Simulation summary

harmonic transition-state theory on rev-vdW-DF2 predicts that the reaction Ru(dmbd)(CO)3* → Ru(CO)3* + dmbd* on Ru(0001) precovered with 0.6 dmbd per nm² (1.59 nm² cell, dmbd: 2,3-dimethylbutadiene) (remark: this method missed its lab check on clean surfaces' barriers; DFT didn't follow the whole path; may be too fast, as any rise to the separated fragments isn't counted) has a base-10 logarithm of the reaction probability per incident gas molecule at 300 °C, if not blocked by the layer of 0.0.

harmonic transition-state theory on optB88-vdW//rev-vdW-DF2 gives the reaction Mo((CH3)3CN)2(N(CH3)2)2* → Mo(CH3C(CH2)(CH3)N)((CH3)3CN)(N(CH3)2)2* + H* on Mo(110) precovered with 11.4 Si per nm² (surface cell area 1.75 nm²) (remark: the same calculation in rev-vdW-DF2 missed its lab check on clean surfaces' barriers; may be too fast, as any rise to the separated fragments isn't counted) a log10 γ at 300 °C, γ = reaction probability per gas-surface collision of -2.1.